- cubic CoNi3Mn4 in Im-3m, no. 229: rMS-RPBEl (remark: doubtful: it includes the strain energy of another functional's geometry) energy relative to the composition-weighted average of NiMn and CoMn in their Pm-3m forms -23.03 meV atom⁻¹
- orthorhombic ordered Mg0.25Zn0.75O in Pmc21, no. 26, N substitutional on O (NO) (site 1 of 4), 12.5% N: DFT-r2SCAN (remark: doubtful) maximum spin magnetic moment on a single atom 0.537 μB
- cubic ordered Zn0.25Cd0.75Se in P-43m, no. 215, In substitutional on Zn (InZn), 1 in 4: vdW-DF-cx (remark: doubtful: it includes the strain energy of another functional's geometry) substitutional energy 0.8 eV
- Hf3Zr6N in Cmc21: SevenNet-0 (machine-learned potential) bulk modulus 78 GPa
- Sc5Te3 in P-31m: DFT-r2SCAN density of states within about 0.4 eV of the Fermi energy 0.810 states/eV per atom
- rhombohedral Ti4Mo3 in R-3m, no. 166: vdW-DF3-opt1 density of states within about 0.2 eV of the Fermi energy 1.688 states/eV per atom
- rhombohedral Mg4ZrNb3N8 in R-3m, no. 166, neutral interstitial N (N_i), 32-atom cell: r²SCAN+SOC density of states within about 0.4 eV of the Fermi energy 0.259 states/eV per atom
- cubic Sr2Ca6Ir (111) in Fm-3m, no. 225, 13.0 Å film: optB88-vdW workfunction 1.6 eV
- orthorhombic ordered Mg0.5Cd0.5S0.75Se0.25 in Cmmm, no. 65, neutral H interstitial (H_i), 32-atom cell, from the pure elements: DFT-r2SCAN defect formation energy 1.5 eV
- WFePt2 in I4/mmm, (100) surface, 5.7 Å film: DFT-PBEsol workfunction 5.1 eV
- tetragonal ScZr5Ru4 in P4/mmm, no. 123: DFT-PBEsol formation enthalpy -0.5 eV/atom
- orthorhombic Ba2Cu3O5 (010) in Immm, no. 71, 5.9 Å film: BEEF-vdW density of states within about 0.2 eV of the Fermi energy 0.557 states/eV per atom
- tetragonal Cs2MgBr4 (100) in I4/mmm, no. 139, 10.7 Å film: DFT (LDA) electron affinity χ 2.2 eV
- tetragonal ZrAg2 (100) in I4/mmm, no. 139, 5.3 Å film: DFT-HSE06 calculated VBM–CBM gap 0.0 eV
- triclinic Pb4SnZnTe6 in P1, no. 1: B3PW91 calculated largest spacing between adjacent energy levels near the Fermi level 1.179 eV, calculated energy of the lowest unoccupied state relative to the highest occupied state 1.179 eV
- orthorhombic Sc2ZrNi4Si4 in Immm, no. 71: DFT-PBEsol formation enthalpy -0.9 eV/atom
- tetragonal Zr3Pd2Zn in P4mm, no. 99, In substitutional on Pd (InPd) (13-fold site), 1 in 8: TM density of states within about 0.4 eV of the Fermi energy 0.753 states/eV per atom
- tetragonal Ca2CuFeO3S (100) in P4/nmm, no. 129, 3.7 Å film: DFT-HSE06 (remark: doubtful: the run may have ended in a false, metastable or unconverged electronic or spin state) net spin moment 0.6 Bohr magnetons per atom
- SrIn2P2 in R-3m, (11-20) surface, 8.2 Å film: WC electron affinity χ 2.9 eV
- tetragonal Na2CdSiSe4 (100) in I-42m, no. 121, 11.2 Å film: DFT-HSE06 electron affinity χ 3.5 eV
- Sr2Pd3ZnAl4 in P-4m2: DFT-r2SCAN volume 20 Å³ per atom
- tetragonal NbNiAl2 in P4/mmm, no. 123: PET-OMat-S (machine-learned potential) elastic tensor component C44 112.3 GPa, Hill-averaged Poisson ratio 0.264, polycrystalline longitudinal elastic wave velocity vl 6.744 km s⁻¹, polycrystalline shear wave velocity 3.820 km s⁻¹, Debye characteristic temperature from elastic data 520.1 K
- rhombohedral HfS2 (hafnium disulfide) in R-3m, no. 166: evGW0@PBEsol calculated VBM–CBM gap 2.0 eV [experiment: HfS2 (C6): band gap = 1.96 eV (indirect)]
- hexagonal AgCuFe2O4 in P-6m2, no. 187, Mn substitutional on Ag (MnAg), 1 in 4: DFT-HSE06 (remark: doubtful: it includes the strain energy of another functional's geometry) substitutional energy -1.1 eV
- La3BiO7 in Cmcm, Ba substituting for La (7-fold site), 1 in 12: DFT-r2SCAN calculated energy of the lowest unoccupied state relative to the highest occupied state 0.421 eV
- β-Ti3Au in Pm-3n, Ni substituting for Au, 25% Ni: DFT-r2SCAN density of states within about 0.4 eV of the Fermi energy 1.065 states/eV per atom
- AgGaTeSe in I212121: DFT-PBEsol formation enthalpy -0.3 eV/atom
- monoclinic Pb3SeTe2 (010) in C2/c, no. 15, 20.2 Å film: HISS (remark: doubtful: it includes the strain energy of another functional's geometry) surface energy per unit area 0.3 J/m^2
- hexagonal FeNi2 in P-62m, no. 189, neutral missing Fe atom (VFe) (site 1 of 2), 27-atom cell: DFT-PBEsol density of states within about 0.4 eV of the Fermi energy 1.006 states/eV per atom, near-EF spin polarization -43.31 %, net spin magnetization integrated over the cell 32.46 μB, maximum spin magnetic moment on a single atom 2.773 μB
- MnFePdNi in Cm: DFT-r2SCAN (remark: doubtful) density of states within about 0.4 eV of the Fermi energy 0.914 states/eV per atom, maximum spin magnetic moment on a single atom 3.812 μB
- tetragonal K2MgGeS4 (100) in I-42m, no. 121, 3.8 Å film: DFT-r2SCAN electron affinity χ 2.9 eV
- tetragonal ordered LaCoGe0.5Si0.5 in P4mm, no. 99, neutral interstitial Ge (Ge_i), 24-atom cell: DFT-PBEsol largest displacement magnitude among host-lattice atoms 0.982 Å